DFT results

Task: estimate the r2SCAN+rVV10 result for a lone H ad-atom on Ag(110) (remark: this method missed its lab check on barriers).
Answer: hopping barrier along the easiest diffusion direction 0.134 eV

Task: estimate the r2SCAN+rVV10 result for a single Au adatom on monolayer WSe2 under 3% of biaxial tension (remark: this method missed its lab check on barriers).
Answer: hopping barrier along the easiest diffusion direction 0.018 eV

Task: estimate the DFT (PBEsol) result for a lone Bi ad-atom on Al(111) (remark: the same calculation in r2SCAN+rVV10 missed its lab check on barriers).
Answer: hopping barrier along the easiest diffusion direction 0.163 eV

Task: estimate the r2SCAN+rVV10 result for a single P adatom on uncoated InAs(110) (remark: this method missed its lab check on barriers; a lower route may have been missed; the adatom is metastable, as it's lower once it enters or rearranges the surface; it may sink or react before it hops; probably depends on the cell's size).
Answer: hopping barrier along the easiest diffusion direction 1.076 eV

Q: What does DFT (PBEsol) give for a lone Rh ad-atom on W(100) (remark: the same calculation in r2SCAN+rVV10 missed its lab check on barriers)?
A: The hopping barrier along the easiest diffusion direction is 1.150 eV, the hopping diffusion barrier E$_{hop}$ along the next-easiest direction after the easiest is 1.289 eV and the activation energy for adatom exchange with a surface atom is 1.420 eV.

Task: estimate the r2SCAN+rVV10 result for a lone cobalt adatom on a pseudomorphic Pd monolayer film on Cu(111) (remark: not checked against measurements; a lower site may have been missed; the adatom is metastable, as it's lower once it enters or rearranges the surface; the adatom is partly embedded, or the surface buckles under it; the added element's arrangement is assumed).
Answer: hopping barrier along the easiest diffusion direction 0.186 eV and activation energy for adatom exchange with a surface atom 0.694 eV

Q: What does DFT (PBEsol) give for a lone Ag ad-atom on Nb(100) (remark: the same calculation in r2SCAN+rVV10 missed its lab check on barriers)?
A: The hopping barrier along the easiest diffusion direction is 0.557 eV.

Q: What does rev-vdW-DF2 give for a single Mg adatom on uncoated InP(110) (remark: the same calculation in r2SCAN+rVV10 missed its lab check on barriers; the adatom is metastable, as it's lower once it enters or rearranges the surface)?
A: The hopping barrier along the easiest diffusion direction is 0.675 eV and the hopping diffusion barrier E$_{hop}$ along the next-easiest direction after the easiest is 1.111 eV.